DFT results

Calculations on NbCoB (P-62m) with PET-OMat-S (machine-learned potential) yield a formation energy of -0.52 eV per atom.

Calculations on Hf2Ti2AlN3 (P63/mmc) with PBE yield a cell volume per atom of 12.6 Å^3/atom.